Computed values

| Formula | Space group | System | Functional | Remark | Result |
|---|---|---|---|---|---|
| gas-phase reaction In(triaz) → In + triaz | - | triaz: 1,3-diisopropyltriazenido | a collision-limit estimate on r2SCAN-D4//PBE0-D3(BJ) | not checked against measurements; spin-orbit coupling is treated only roughly | log10 of an upper bound on the high-pressure rate constant in s⁻¹ (200 °C) -14.1; log10 of an upper bound on the high-pressure rate constant in s⁻¹ (300 °C) -8.7; log10 of an upper bound on the high-pressure rate constant in s⁻¹ (400 °C) -4.9 |
| adlayer of atomic Si on Si-terminated TiSi(210) (axes b < c < a) | - | surface cell area 0.97 nm² | rev-vdW-DF2 | not checked against measurements | mean formation energy per adsorbate (1.0 per nm², against SiH4(g) and H2(g)) 0.00 eV; mean formation energy per adsorbate (14.4 per nm², against SiH4(g) and H2(g)) -0.29 eV; mean formation energy per adsorbate (15.4 per nm², against SiH4(g) and H2(g)) -0.25 eV; mean formation energy per adsorbate (16.4 per nm², against SiH4(g) and H2(g)) -0.19 eV |
| hexagonal ZnO (P63mc) with B substituting for 2.78% of the Zn atoms (1.2×10²¹ cm⁻³) | - | without spin-orbit coupling, periodic arrangement of neutral dopant atoms, undoped bulk r2SCAN cell dimensions | r2SCAN | not checked against measurements | Fermi level above the conduction band edge (undoped host with as many electrons in rigid bands) 1.216 eV; density of states at the Fermi level (undoped host with as many electrons in rigid bands) 2e+21 per eV per cm³ |
| bare tungsten(110) | - | reaction [C2H5S]* + HfCl4 → Cl* + [C2H5S]HfCl3* at a full inhibitor layer of ethanethiol (bound by EtSH → C2H5S* + ½ H2; 6.1 per nm²), less one molecule per cell,, 10 Pa gas pressure, 1.48 nm² cell | transition-state theory on rev-vdW-DF2//r2SCAN+rVV10 | not checked against measurements; from a constrained structure, not a true saddle; the product can fall back, so it assumes a further step that takes 1 s; the separated products may be too high; the top may be a constrained point on the way into the layer; with estimated vibrations | log10 of the net rate per site in s⁻¹, ignoring competing reactions (150 °C) -4.0; log10 of the net rate per site in s⁻¹, ignoring competing reactions (250 °C) -4.4; log10 of the net rate per site in s⁻¹, ignoring competing reactions (350 °C) -5.9 |
| fluorine-terminated Ge(111) surface | - | reaction H2(g) + F* → H* + HF(g) (exchange with a surface group; the two bonds swap partners) at a surface Ge atom, 1.25 nm² surface cell | HSE06-D3(BJ)//r2SCAN+rVV10 | not checked against measurements; a state may be no true minimum | reverse barrier (from the adsorbed products) 1.84 eV |
| interstitial F at the (112)[1-10] symmetric tilt grain boundary in θ-CuAl2 | - | one solute atom per 0.83 nm² | r2SCAN | not checked against measurements; the fracture surfaces are metastable | Rice-Wang change in the work of separation per solute atom (negative if embrittling) (solute at its most stable site on either fracture surface) -1.33 eV; change in the work of separation per area (solute at its most stable site on either fracture surface) -0.26 J/m²; free-surface segregation energy from an interstitial site in bulk CuAl2 (negative if bound) (solute at its most stable site on either fracture surface) -1.71 eV |
| a-InGaZnO$_4$ (low density, 4.75 g/cc) | - | In atom (bonded to 5 O; 2.64 Å from the defect) at interstitial H (charge +1; as a hydroxyl; nearest metals Zn at 2.3 Å, Zn at 2.4 Å, In at 2.6 Å, Zn at 2.7 Å and Ga at 2.9 Å) | LAK on r2SCAN geometries | such values missed their lab check, which had only other elements; a learned potential made the glass | quadrupole coupling C_Q of ¹¹⁵In 265 MHz |
| the gas-phase dissociation SbOCl3 → SbOCl2 + Cl | - | - | CCSD(T)//ωB97X-D3(BJ) | not checked against measurements | bond dissociation energy at 0 K 2.86 eV |
| Rh on Ti's site in amorphous TiSi | - | mean over sites | PBEsol on r2SCAN geometries | not checked against measurements; a learned potential made the glass; some hops differ from the host atom's; some hops don't start from their lowest state; sites were chosen for an easy hop of the host's atom | binding energy to a neighbouring Ti vacancy (positive if they attract) -0.08 eV; activation energy of the vacancy hop relative to Ti's own (barrier difference less binding) -0.04 eV |
| polar orthorhombic (Pca21) Hf$_{0.5}$Zr$_{0.5}$O$_2$ with Y on 12.5% of the cation sites and Nb on 12.5% of the cation sites | - | σ = 0, one Hf$_{12}$Zr$_{12}$Y$_4$Nb$_4$O$_{64}$ SQS supercell, coherent polarization reversal with polar/spacer layer exchange | r2SCAN+rVV10 | not checked against measurements | energy of the reversed state relative to the start, with the dopants left in place -7.1 meV per formula unit; spontaneous polarization (half the charge switched along c) 52.5 μC/cm² |
| H-covered Si(111) with one adatom bound to each topmost Si | - | etch step (*Si)Si(OH)3 + H2O(g) → *SiH + Si(OH)4(g) (H2O breaking the last Si-Si back bond; once the site has reacted with 2 H2O), 1.15 nm² surface cell | r2SCAN+rVV10 | this method missed its lab check on barriers; may include the relief of strain in an etched pit | reverse barrier (from the adsorbed products) 2.72 eV |
| the gas-phase dissociative ionization e⁻ + IrO2H2 → IrO2H⁺ + H + 2 e⁻ | - | - | B2GP-PLYP-D3(BJ)//ωB97X-D3(BJ) | not checked against measurements | thermochemical threshold energy at 0 K 12.49 eV |
| Al–O bond cleavage by F⁻ in the aluminum silicate cluster model Al(OH)$_2$(H$_2$O)-OSi(OH)$_3$ in aqueous solution | - | plus 3 explicit H2O, etchant conc. 1 M, route beginning with attachment of the incoming group to the metal | ωB97M-V/C-PCM//B3LYP-D4 | this method missed its lab check; the change with temperature is unreliable; the metal has fewer neighbors than in many solids, so may react far more easily than its film; the metal may hold too few waters; ωB97M-V's barriers on metals are below measured ones; forms with a further bridge, which can be much lower, were left out | log10 of the Eyring rate per bond in s⁻¹ (80 °C, 1 mol/L of etchant) 2.6 |
| BaGe | Cmcm, no. 63 | relaxed using the r2SCAN functional, c the shortest axis and b the longest | r2SCAN + spin-orbit coupling + Boltzmann transport with a constant mean free path | the same calculation in r2SCAN missed its lab check; the mean Hall coefficient's sign depends on the scattering that is assumed; so anisotropic that a polycrystal's value can lie far from the mean | ordinary weak-field Hall coefficient at 295 K (negative if electron-like) (field along a) -52.6 ×10⁻¹⁰ m³/C; ordinary weak-field Hall coefficient at 295 K (negative if electron-like) (field along b) 13.7 ×10⁻¹⁰ m³/C; ordinary weak-field Hall coefficient at 295 K (negative if electron-like) (field along c) -54.8 ×10⁻¹⁰ m³/C; ordinary weak-field Hall coefficient at 295 K (negative if electron-like) (averaged over directions) -31.2 ×10⁻¹⁰ m³/C |
| gallium-doped TiO$_2$ anatase with interstitial hydrogen (1 Ga in place of Ti and 1 H_int in 16 formula units) | - | lowest-energy configuration found, zero stress | HSE06 on r2SCAN+rVV10 geometries | the same calculation in r2SCAN+rVV10 missed its lab check; the rutile cell can't hold a distortion that may lower it; these methods wrongly put other TiO2 phases below rutile | energy relative to the rutile phase -67.7 meV per formula unit |
| isolated neutral Co–Re atom pair | - | lowest-energy electronic solution found, vs. two non-interacting atoms | scalar-relativistic r2SCAN | not checked against measurements | interaction energy (0.3 Å apart) 11009.0 eV; interaction energy (0.35 Å apart) 7266.2 eV; interaction energy (0.4 Å apart) 4898.7 eV; interaction energy (0.45 Å apart) 3413.0 eV; interaction energy (0.5 Å apart) 2444.7 eV; interaction energy (0.6 Å apart) 1310.4 eV |
| adsorbed atomic H on an unpassivated amorphous HfO$_2$ surface | - | areal density of adsorbates: 0.84 nm⁻² | HSE06-D3//r2SCAN+rVV10 | not checked against measurements; one small patch, and a learned potential made the glass | adsorption energy (negative if bound) -1.89 eV; adsorption energy (against half a free H2 molecule) 0.37 eV |
| isolated neutral C–Nb atom pair | - | lowest-energy electronic solution found, vs. two non-interacting atoms | scalar-relativistic CCSD(T) | not checked against measurements | interaction energy (0.125 Å apart) 11347.8 eV; interaction energy (0.15 Å apart) 8192.7 eV; interaction energy (0.2 Å apart) 4796.4 eV; interaction energy (0.25 Å apart) 3108.4 eV; interaction energy (0.3 Å apart) 2069.7 eV; interaction energy (0.35 Å apart) 1413.3 eV |
| isolated neutral B–Ar atom pair | - | lowest-energy electronic solution found, vs. two non-interacting atoms | scalar-relativistic ωB97M-V | not checked against measurements | interaction energy (0.7 Å apart) 114.8 eV; interaction energy (0.8 Å apart) 73.61 eV; interaction energy (0.9 Å apart) 46.30 eV; interaction energy (1 Å apart) 29.04 eV; interaction energy (1.1 Å apart) 18.39 eV; interaction energy (1.2 Å apart) 11.88 eV |
| aqueous acid attack by H$_3$O⁺ on cluster-modeled low-k organosilicate (Si(OSiH$_3$)$_2$(CH$_3$)-OSiH$_3$) with hydrolytic Si-O bond rupture | - | 3 additional explicit water molecules, 1 M etchant, associative mechanism | DLPNO-CCSD(T)/CBS//B3LYP-D4 plus ωB97M-V/SMD solvation | this method missed its lab check; probably too high, as the hydronium must stay beside the bond | Gibbs energy of the reactant complex relative to the separated reactants (25 °C) 48.0 kJ/mol; Gibbs energy of the first transition state relative to the separated reactants (Si-O forms and H transfer, 25 °C) 105.0 kJ/mol; Gibbs energy of the intermediate relative to the separated reactants (adduct, 25 °C) 89.2 kJ/mol; Gibbs energy of the second transition state relative to the separated reactants (Si-O breaks, 25 °C) 95.2 kJ/mol; Gibbs energy of the product complex relative to the separated reactants (25 °C) 65.4 kJ/mol |
| substitutional O on one Si site 1.4 Å below the Si-terminated NiSi$_2$(111) surface | - | off-site relaxation of O | BEEF-vdW on rescaled rev-vdW-DF2 geometries | the same calculation in rev-vdW-DF2 missed its lab check on pure metals; metastable, as the impurity lies lower away from the site | substitution energy (O taken from gaseous H2O minus H2, Si returned to solid Si) 1.66 eV; segregation energy (from the like site 4.6 Å deep, negative if this site is favored) 0.05 eV |
| perovskite CaTiO3 | - | (001) film at +1% biaxial strain, space group P1, pseudocubic axes a ≤ b, single domain at 0 K and fixed strain | PBEsol | the same calculation in r2SCAN+rVV10 missed its lab check; functionals disagree on how polar it is; the cell is polar, so this may be a frozen ferroelectric's response; r2SCAN+rVV10 missed a lab check of how strain shifts anatase's soft mode; r2SCAN+rVV10 overestimates undoped CaTiO3's permittivity | polarization induced by 1 MV/cm (normal to the film, in the softer sense) 12.96 μC/cm²; energy density stored at 1 MV/cm (normal to the film, in the softer sense) 5.91 J/cm³ |
| the reaction CCF2* → CCF* + F* on Ir(111) | - | - | rev-vdW-DF2 | this method missed its lab check | activation barrier from the adsorbed reactant 0.89 eV |
| Lu$_2$Ni$_{12}$As$_7$ | P$\bar{6}$, no. 174 | crystal structure from r2SCAN | LAK + Boltzmann transport with a constant mean free path | the same calculation in r2SCAN missed its lab check; so anisotropic that a polycrystal's value can lie far from the mean | ordinary weak-field Hall coefficient at 295 K (negative if electron-like) (field along a) 5.11 ×10⁻¹⁰ m³/C; ordinary weak-field Hall coefficient at 295 K (negative if electron-like) (field along c) 17.8 ×10⁻¹⁰ m³/C; ordinary weak-field Hall coefficient at 295 K (negative if electron-like) (averaged over directions) 9.34 ×10⁻¹⁰ m³/C |
| amorphous Si$_3$N$_4$ with surface densities of 4.3 NH$_2$ and 4.3 NH per nm² | - | MoCl5 adsorbed on a full inhibitor layer of dichlorodimethylsilane (bound by SiMe2Cl2 + H* → SiC2H6Cl* + HCl; 2.6 per nm²), 1.16 nm² supercell | transition-state theory on optB88-vdW//r2SCAN+rVV10 | not checked against measurements; its electronic state is in doubt; one patch of a glass that a learned potential made; the slab has a lower form; with estimated vibrations | Arrhenius activation energy of molecular desorption (400 °C) 0.64 eV; log10 of the rate constant of molecular desorption in s⁻¹ (250 °C) 10.4; log10 of the rate constant of molecular desorption in s⁻¹ (400 °C) 11.8; log10 of the rate constant of molecular desorption in s⁻¹ (550 °C) 12.6 |
| AlAs | - | Al-site Sr, growth conditions chosen to minimise the dopant's formation energy, chemical potentials of -2.57 eV (Sr) and -1.15 eV (Al) referenced to the elements | r2SCAN with HSE06 band edges + a polaron self-interaction correction | not converged with the cell's size; not checked against measurements | formation energy with Fermi level at valence band top (charge 0) 2.89 eV |
| O⁻ formation from gaseous TiOF$_2$ by electron-induced ion-pair dissociation, leaving TiF$_2$⁺ | - | - | PBE0-D3(BJ)//ωB97X-D3(BJ) | not checked against measurements | thermochemical threshold energy at 0 K 13.01 eV |
| SiH4 adsorbed on hydroxylated bixbyite Y2O3(111), with 3.1 bridging OH per nm² | - | coverage 0.52 per nm², intact | rev-vdW-DF2//r2SCAN+rVV10 | not checked against measurements | adsorption energy (negative if bound) -0.64 eV |
| gaseous Nb(SH)4⁻ | - | triplet, anion of: tetrakis(sulfanyl)niobium | PBE0-D3(BJ)//ωB97X-D3(BJ) | the singlet is spin-contaminated, so the true gap may differ much; a ground state's spin is unsure | electronic energy of the singlet relative to the triplet 0.00 eV |
| 4H-SiC | - | Si-site vacancy, at a hexagonal (h) Si lattice site, total spin moment 2 μB in the 0 charge state and 3 μB in the -1 charge state, a metastable rather than ground state in the 0 charge state | HSE06 + one-dimensional multiphonon theory | may be a broken-symmetry spin state; other routes probably dominate; such values missed their lab check badly, and real capture can be far faster | direct multiphonon capture cross-section at 300 K (hole capture at charge -1) 5.1e-19 cm²; direct multiphonon capture cross-section at 150 K (hole capture at charge -1) 6e-19 cm²; direct multiphonon capture cross-section at 450 K (hole capture at charge -1) 7.7e-19 cm²; direct multiphonon capture coefficient at 300 K (hole capture at charge -1) 4.6e-12 cm³/s; activation energy of the capture cross-section near 300 K (hole capture at charge -1) 0.01 eV |
| β-Ga$_2$O$_3$ film (C2/m phase, (100) orientation, free-standing, 6 cation layers) | - | indexed on a 12.2 × 3.0 × 5.8 Å cell, 2×1 cell, with 1 × (3 O replaced by 2 N) on each face per 35 Å² cell | r2SCAN+rVV10 | not checked against measurements | change from the bulk in the spacing between cation layers 1 and 2 (counted from the surface, mean of both faces) -1.2 %; change from the bulk in the spacing between cation layers 2 and 3 (counted from the surface, mean of both faces) -0.1 %; change from the bulk in the spacing between cation layers 3 and 4 (counted from the surface, mean of both faces) -0.1 % |
| Rh | Fm-3m | open step along [11-2] on the (111) surface, unreconstructed, one layer high | RPBE on rescaled PBEsol geometries | the same calculation in r2SCAN+rVV10 missed its lab check | ratio of step energies (this one's per length to that of the B step (close-packed, with a triangular microfacet)) 1.22; step formation energy per length (extrapolated to an isolated step from terraces 5.3 to 13.3 Å wide) 177.2 meV/Å |